Calculated properties

When the reaction [C6H15O3Si]* + Ru(chd)(CO)3 → [C6H15O3Si]Ru(chd)(CO)2* + CO (Ru(chd)(CO)3 = tricarbonyl(1,3-cyclohexadiene)ruthenium) at a full inhibitor layer of trimethoxy(propyl)silane (bound by Si(nPr)(OMe)3 → SiC6H15O3* + ½ H2; 1.9 per nm²) on clean (0001) facet of Ru (1.57 nm² cell, gas at 10 Pa) is calculated with transition-state theory on r2SCAN+rVV10 (remark: not checked against measurements; with estimated vibrations), the log₁₀ of the Arrhenius prefactor for the surface reaction starting from the adsorbed state, in s⁻¹, at 250 °C is 10.2 and the log10(k/s⁻¹) from the adsorbed state at 250 °C is -8.6.
We ran transition-state theory on r2SCAN+rVV10 on the reaction O-[C2H6ClSi]* + HfCl4 → O-HfCl3* + [C2H6ClSi]Cl at a full inhibitor layer of dichlorodimethylsilane (bound by SiMe2Cl2 + H* → SiC2H6Cl* + HCl; 2.8 per nm²) on amorphous SiO$_{2}$ surface bearing 4.1 OH groups per nm² (1.45 nm² cell, gas at 10 Pa) (remark: not checked against measurements; one patch of a glass that a learned potential made; the slab has a lower form; with estimated vibrations) and found that its log₁₀ of the Arrhenius prefactor for the surface reaction starting from the adsorbed state, in s⁻¹, at 250 °C is 13.1 and its log10(k/s⁻¹) from the adsorbed state at 250 °C is -5.8.
We ran transition-state theory on r2SCAN+rVV10 on the reaction O-H* + HfCp2Cl2 → O-Hf(C5H5)Cl2* + CpH (HfCp2Cl2 = dichlorobis(cyclopentadienyl)hafnium) at a full inhibitor layer of butanethiol (bound by BuSH + OH* → C4H9S* + H2O; 3.3 per nm²), less one molecule per cell, on amorphous HfO$_{2}$ surface bearing 6.7 OH groups per nm² (1.19 nm² cell, gas at 10 Pa) (remark: not checked against measurements; from a constrained structure, not a true saddle; one patch of a glass that a learned potential made; with estimated vibrations) and found that its log₁₀ of the Arrhenius prefactor for the surface reaction starting from the adsorbed state, in s⁻¹, at 250 °C is 11.6 and its log10(k/s⁻¹) from the adsorbed state at 250 °C is 0.4.
We ran transition-state theory on r2SCAN+rVV10 on the reaction Ru(EtCp)(dmpd) → Ru(EtCp)* + dmpd* (Ru(EtCp)(dmpd) = (2,4-dimethylpentadienyl)(ethylcyclopentadienyl)ruthenium) at a full inhibitor layer of ethanol (bound by EtOH → C2H5O* + ½ H2; 6.7 per nm²), less one molecule per cell, on clean (100)-oriented TiN surface (1.78 nm² cell, gas at 10 Pa) (remark: not checked against measurements; from a constrained structure, not a true saddle; with estimated vibrations) and found that its log₁₀ of the Arrhenius prefactor for the surface reaction starting from the adsorbed state, in s⁻¹, at 250 °C is 13.6 and its log10(k/s⁻¹) from the adsorbed state at 250 °C is -44.9.
When the reaction Mo(PhEt)2 → Mo(PhEt)* + PhEt* (Mo(PhEt)2 = bis(ethylbenzene)molybdenum) at a full inhibitor layer of 3-hexyne (bound by hexyne → C6H9* + ½ H2; 3.3 per nm²) on clean (110) facet of Mo (1.54 nm² cell, gas at 10 Pa) is calculated with transition-state theory on r2SCAN+rVV10 (remark: not checked against measurements; a surface atom is drawn up, over an unknown barrier; from a constrained structure, not a true saddle; its electronic state is in doubt; the inhibitors move aside, over an unknown barrier; with estimated vibrations), the log₁₀ of the Arrhenius prefactor for the surface reaction starting from the adsorbed state, in s⁻¹, at 250 °C is 13.7 and the log10(k/s⁻¹) from the adsorbed state at 250 °C is -68.9.
When the reaction Ru(PhEt)(Et-chd) → Ru(PhEt)* + Et-chd (Ru(PhEt)(Et-chd) = (1-ethyl-1,4-cyclohexadiene)(ethylbenzene)ruthenium) at a full inhibitor layer of acetic acid (bound by AcOH + NH2* → C2H3O2* + NH3; 4.3 per nm²) on amorphous Si3N4 with 4.3 NH2 and 4.3 NH per nm² (1.16 nm² cell, gas at 10 Pa) is calculated with transition-state theory on r2SCAN+rVV10 (remark: not checked against measurements; crowded by its periodic images; from a constrained structure, not a true saddle; its edge-sharing tetrahedra may be unusually reactive; one patch of a glass that a learned potential made; the products lie above the transition state; the slab has a lower form; with estimated vibrations), the log₁₀ of the Arrhenius prefactor for the surface reaction starting from the adsorbed state, in s⁻¹, at 250 °C is 16.0 and the log10(k/s⁻¹) from the adsorbed state at 250 °C is -10.8.
We ran transition-state theory on r2SCAN+rVV10 on the reaction aniline → C6H6N* + H* (by C-H scission, with the H going to the surface's O) on 0.50 ML O/W(110) in the (2×1) phase (3-fold hollow sites) (1.13 nm² cell, gas at 10 Pa) (remark: this method missed its lab check on sticking probabilities; with estimated vibrations) and found that its log₁₀ of the Arrhenius prefactor for the surface reaction starting from the adsorbed state, in s⁻¹, at 250 °C is 12.6 and its log10(k/s⁻¹) from the adsorbed state at 250 °C is 2.3.
We ran transition-state theory on r2SCAN+rVV10 on the reaction butanal → C4H7O* + H* (as an enolate) on OH-terminated a-MoO$_{3}$ (4.1 OH/nm²) as a model for molybdenum native oxide (1.46 nm² cell, gas at 10 Pa) (remark: this method missed its lab check on sticking probabilities; one patch of a glass that a learned potential made; with estimated vibrations) and found that its log₁₀ of the Arrhenius prefactor for the surface reaction starting from the adsorbed state, in s⁻¹, at 250 °C is 11.8 and its log10(k/s⁻¹) from the adsorbed state at 250 °C is -1.8.
When the reaction [C2H3O2]* + MoF6 → F* + [C2H3O2]MoF5* at a full inhibitor layer of acetic acid (bound by AcOH + OH* → C2H3O2* + H2O; 5.4 per nm²), less one molecule per cell, on amorphous Al2O3 with 7.2 OH per nm² (1.11 nm² cell, gas at 10 Pa) is calculated with transition-state theory on r2SCAN+rVV10 (remark: not checked against measurements; from a constrained structure, not a true saddle; one patch of a glass that a learned potential made; the reference layer relaxed to a lower form; the slab has a lower form; with estimated vibrations), the log₁₀ of the Arrhenius prefactor for the surface reaction starting from the adsorbed state, in s⁻¹, at 400 °C is 10.3 and the log10(k/s⁻¹) from the adsorbed state at 400 °C is 4.1.
When the reaction AlMe2(OiPr) → AlMe(OiPr)* + Me* (AlMe2(OiPr) = isopropoxodimethylaluminium) at a full inhibitor layer of butanethiol (bound by BuSH → C4H9S* + ½ H2; 6.1 per nm²) on clean (111) facet of Cu (1.48 nm² cell, gas at 10 Pa) is calculated with transition-state theory on r2SCAN+rVV10 (remark: not checked against measurements; from a constrained structure, not a true saddle; the inhibitors move aside, over an unknown barrier; with estimated vibrations), the log₁₀ of the Arrhenius prefactor for the surface reaction starting from the adsorbed state, in s⁻¹, at 250 °C is 11.8 and the log10(k/s⁻¹) from the adsorbed state at 250 °C is -32.4.